Computed values

| compound | case | method | remark | result |
|---|---|---|---|---|
| dimerized Ge(100) (2×1) with a monolayer of Cl, one on each dimer atom | N atom (in C8H24HfN4; bonded to 2 C and Hf; one of 3 alike) of reacted Hf(NMe2)4 (turned into C8H24ClHfN4 (with Cl from the slab, on Ge)), surface concentration Γ = 0.78 nm⁻² | r²SCAN ΔSCF on r²SCAN+rVV10 geometries | not checked against measurements; other products may be lower | shift of the nitrogen 1s binding energy from that of nitrogen bonded to 2 C and one Hf in tetrakis(dimethylamino)hafnium vapour -0.22 eV; N 1s core-level shift in the initial-state approximation, referenced to N bonded to 2 C and Hf in gas-phase Hf[N(CH3)2]4 0.99 eV; core-hole screening contribution to the N 1s core-level shift with respect to N bound to 2 C and Hf in gas-phase TDMAH -1.21 eV |
| α-cristobalite SiO2(101) with 2.4 OSiMe3 and 2.4 OH per nm² | N atom (in a molecule with no bond to the surface; bonded to 2 C and Mo; one of 2 alike) of intact adsorbed Mo(NtBu)2(NMe2)2, coverage 0.61 per nm² | HSE06 ΔSCF on r²SCAN+rVV10 geometries | not checked against measurements; one of several forms of this termination | N 1s core-level shift (CLS) vs. N bonded to 2 C and Mo in gas-phase Mo(NtBu)2(NMe2)2 -0.84 eV |
| pristine Ir(111) | N atom (bonded to 2 C and W, and to Ir of the surface; one of 2 alike) of intact adsorbed W(NtBu)2(NMe2)2, surface concentration Γ = 0.63 nm⁻² | PBEsol ΔSCF on r²SCAN+rVV10 geometries | not checked against measurements | core-level N 1s binding-energy shift (relative to N bonded to 2 C and W in gaseous W(NtBu)2(NMe2)2, after adding the adsorbate-free surface's work function) 0.69 eV |
| bare GaAs(110) | N atom (bonded to H and 2 C, and to Ga of the surface) of intact adsorbed HNMe2, coverage 0.74 per nm² | PBEsol ΔSCF on r²SCAN+rVV10 geometries | not checked against measurements | ΔBE(N 1s) relative to N bonded to H and 2 C in gas-phase HNMe2 0.36 eV |
| pseudomorphic Al0.25Ga0.75N on GaN(0001) | N atom (bonded to 4 Ga at 1.93 to 1.97 Å; 3.2 Å from the defect's centre; 4.2 Å into the GaN from the interface at the Ga face (0001) of GaN) at an N vacancy (charge +1; 4.2 Å into the GaN from the interface at the Ga face (0001) of GaN) in a stack | PBEsol ΔSCF on HSE06 geometries | atoms' shifts narrowly missed their lab check; one small model of the interface; the alloy is an ordered stand-in | N 1s binding energy shift with respect to the same atom without the defect 0.36 eV; N 1s initial-state shift referenced to the same atom without the defect 0.48 eV; N 1s chemical shift due to final-state effects, relative to the same atom in the defect-free system -0.12 eV |
| hydroxylated monoclinic ZrO2(-111), with 4.5 bridging OH per nm² | N atom (in C4H12HfN2; bonded to 2 C and Hf; accepting an H bond from O) of the adsorbed product of the step O-H* + O-Hf(NMe2)3* → (O)2Hf(NMe2)2* + HNMe2 (earlier: Hf(NMe2)4 binds at O-H and loses NMe2 as HNMe2), coverage 0.75 per nm² | PBEsol ΔSCF on r²SCAN+rVV10 geometries | not checked against measurements; the product may have lower forms | shift of the nitrogen 1s binding energy from that of nitrogen bonded to 2 C and one Hf in tetrakis(dimethylamino)hafnium vapour -0.57 eV |
| hydroxylated (-111) surface of monoclinic HfO2 (2.3 terminal OH/nm², 2.3 bridging OH/nm², 2.3 H2O/nm²) | N atom (in C8H26N4Zr; bonded to 2 C and Zr; one of 2 alike) of reacted Zr(NMe2)4 (turned into C8H26N4Zr (with H2 from the slab, on O)), surface concentration Γ = 0.76 nm⁻² | PBEsol ΔSCF on r²SCAN+rVV10 geometries | not checked against measurements; other products may be lower | N 1s core-level shift relative to N bonded to 2 C and Zr in gas-phase Zr(NMe2)4 0.59 eV |
| clean InP(110) | N atom (in C6H18N3Sn; bonded to 2 C and Sn) of reacted Sn(NMe2)4 (split into C6H18N3Sn (on In) and C2H6N (on P)), surface concentration Γ = 0.68 nm⁻² | PBEsol ΔSCF on r²SCAN+rVV10 geometries | not checked against measurements; other products may be lower | ΔBE(N 1s) relative to N bound to 2 C and Sn in TDMASn vapor -1.13 eV |
| SiO2/Si3N4 stack | N atom (bonded to 3 Si at 1.77 to 1.81 Å; 4.6 Å from the defect's centre; 5.2 Å into the amorphous Si3N4 from the other interface) at an N vacancy (charge 0; spin moment 1 μB; 6.2 Å into the amorphous Si3N4 from the interface) in a stack | HSE06 ΔSCF | atoms' shifts narrowly missed their lab check; one small model of the interface; the mean of any spin-split line | N 1s binding energy shift relative to the average inside the defect-free amorphous Si3N4 0.52 eV |
| clean, distorted cubic TaN(100) surface | N atom (bonded to 2 H and N, and to Ta of the surface; one of 2 alike) of intact adsorbed N2H4, surface concentration Γ = 0.65 nm⁻² | r²SCAN ΔSCF on r²SCAN+rVV10 geometries | not checked against measurements; the thin slab distorts; the surface is metastable, as it has a lower form; the slab is probably too thin, so it may be 0.4 eV off | work-function-corrected N 1s BE shift (adsorbate-free surface Φ added) relative to N bonded to 2 H and N in gas-phase N2H4 -0.81 eV; N 1s XPS shift, initial-state part (ref. N bonded to 2 H and 1 N in N2H4 gas, Φ of adsorbate-free surface added) 3.02 eV; N 1s binding-energy shift due to final-state screening (relative to N with bonds to 2 H and N in N2H4 vapour, after adding the adsorbate-free surface's work function) -3.83 eV |
| dimerized Si(100) (2×1) with a monolayer of H, one on each dimer atom | N atom (in C9H17N2Zr; bonded to 2 C and Zr; one of 2 alike) of the adsorbed product of the step Si-H* + ZrCp(NMe2)3 → Si-Zr(C5H5)(NMe2)2* + HNMe2, surface concentration Γ = 0.85 nm⁻² | r²SCAN ΔSCF on r²SCAN+rVV10 geometries | not checked against measurements; the product may have lower forms | N 1s core-level binding-energy shift relative to N bonded to 2 C and Zr in gaseous ZrCp(NMe2)3, averaged over 3 such atoms -0.05 eV; initial-state part of the N 1s shift (relative to N bonded to 2 C and Zr in gaseous ZrCp(NMe2)3, a mean over 3 such atoms) 1.27 eV; final-state (screening) part of the N 1s shift (relative to N bonded to 2 C and Zr in gaseous ZrCp(NMe2)3, a mean over 3 such atoms) -1.32 eV |
| clean AlN(10-10) | N atom (bonded to 2 C and Hf, and to Al of the surface; one of 3 alike) of intact adsorbed Hf(NMe2)4, surface concentration Γ = 0.59 nm⁻² | PBEsol ΔSCF on r²SCAN+rVV10 geometries | not checked against measurements; partly dissociated, with a bond stretched by over 18% | shift of the nitrogen 1s binding energy from that of nitrogen bonded to 2 C and one Hf in tetrakis(dimethylamino)hafnium vapour 0.58 eV |
| zinc-blende ZnS(110) with a monolayer of H2S (one per top-layer Zn) that is one-third dissociated to SH and H | N atom (in NH4, which has no bond to the surface; bonded to 4 H; donating 3 H bonds to S) of reacted NH3 (turned into NH4 (with H from the slab, with no bond to the surface)), surface concentration Γ = 0.82 nm⁻² | r²SCAN ΔSCF on r²SCAN+rVV10 geometries | not checked against measurements; the surface is metastable, as it has a lower form; other products may be lower | nitrogen 1s core-electron binding energy shift (ΔCEBE) from N bonded to 3 H in gaseous NH3 1.58 eV; initial-state part of BE(N 1s) − BE(1s of N bonded to 3 H in NH3 gas) 3.94 eV; final-state term of ΔBE(N 1s) vs. gas-phase NH3 (reference N bonded to 3 H) -2.36 eV |
| gallium nitride | Si–Mg defect pair (Si_{Ga}–Mg_{Ga}), charge 0, atom: N with 1 Si at 1.74 Å, 2 Ga at 1.97 to 1.98 Å and 1 Mg at 2.09 Å, 1.7 Å from the defect | r²SCAN ΔSCF | such values missed their lab check | N 1s XPS chemical shift relative to the defect-free host -0.02 eV; initial-state N 1s binding-energy shift with respect to the pristine crystal -0.30 eV; final-state contribution to the N 1s core-level shift relative to the perfect crystal 0.28 eV |
| beta-silicon nitride | vacancy–Ti defect pair (V_{N}–Ti_{Si}), charge +3, on the N site with 3 Si at 1.73 Å, atom: N with 2 Si at 1.73 Å and 1 Ti at 1.86 Å, 1.9 Å from the defect | r²SCAN ΔSCF | such values missed their lab check | N 1s XPS chemical shift vs. the equivalent site in the defect-free crystal 0.99 eV; N 1s core-level shift with respect to the site-averaged pristine bulk value 1.09 eV; initial-state term of ΔEB(N 1s) (defective minus perfect crystal, same site) 1.48 eV; final-state term of the N 1s CLS (referenced to the equivalent site in the defect-free bulk) -0.49 eV |
| bare NiSi(010), in the setting Pnma, whose b is the shortest axis | N atom (bonded to H and 2 Si, and to Si of the surface) of intact adsorbed SiMe3(NHSiMe3), coverage 0.44 per nm² | r²SCAN ΔSCF on r²SCAN+rVV10 geometries | not checked against measurements; the thin slab distorts; the surface is metastable, as it has a lower form; at best metastable, as a reacted form is lower | core-level N 1s binding-energy shift (relative to N bonded to H and 2 Si in gaseous SiMe3(NHSiMe3), after adding the adsorbate-free surface's work function) 1.12 eV; initial-state part of the N 1s shift (relative to N bonded to H and 2 Si in gaseous SiMe3(NHSiMe3), after adding the adsorbate-free surface's work function) 3.57 eV; final-state (screening) part of the N 1s shift (relative to N bonded to H and 2 Si in gaseous SiMe3(NHSiMe3), after adding the adsorbate-free surface's work function) -2.45 eV |
| Al0.25Ga0.75N with SiO2 films on its polar faces | N atom (bonded to 1 Al at 1.87 Å and 3 Ga at 1.92 to 1.95 Å; 3.1 Å from the defect's centre; 3.9 Å into the Al0.25Ga0.75N from the interface at the metal face (0001) of Al0.25Ga0.75N) at a Ga dangling bond (backed by three N) with Si in place of the Ga (charge +1; spin moment 1 μB; 0.8 Å into the Al0.25Ga0.75N from the interface at the metal face (0001) of Al0.25Ga0.75N) in a stack | PBEsol ΔSCF on HSE06 geometries | atoms' shifts narrowly missed their lab check; one small model of the interface; the mean of any spin-split line | N 1s binding energy shift with respect to the same atom without the defect 0.46 eV |
| orthorhombic Hf0.5Zr0.5O2 between TiN(111) electrodes with 5.6 more O per nm² | N atom (bonded to 5 Ti at 1.98 to 2.12 Å; 2.2 Å from the defect's centre; 1.0 Å into the electrode from the electrode's outer plane that the polarization points towards) at a Ti vacancy (2.3 Å into the electrode from the electrode's outer plane that the polarization points towards) in a stack | r²SCAN ΔSCF | atoms' shifts narrowly missed their lab check; one small model of the interface; the oxide has a head-to-head domain wall | N 1s binding energy shift with respect to the same atom without the defect -0.63 eV |
| Mo(110)-(2×1) with 0.5 ML of O in threefold hollow sites | N atom (in C3H8N; bonded to 2 C, and to 2 Mo of the surface) of reacted Hf(NEtMe)4 (split into C9H24HfN3 (on Mo and O) and C3H8N (on Mo)), surface concentration Γ = 0.55 nm⁻² | r²SCAN ΔSCF on r²SCAN+rVV10 geometries | not checked against measurements; other products may be lower | core-level N 1s binding-energy shift (relative to N bonded to 2 C and Hf in gaseous Hf(NEtMe)4, after adding the adsorbate-free surface's work function) 0.42 eV; initial-state part of the N 1s shift (relative to N bonded to 2 C and Hf in gaseous Hf(NEtMe)4, after adding the adsorbate-free surface's work function) 2.76 eV; final-state (screening) part of the N 1s shift (relative to N bonded to 2 C and Hf in gaseous Hf(NEtMe)4, after adding the adsorbate-free surface's work function) -2.34 eV |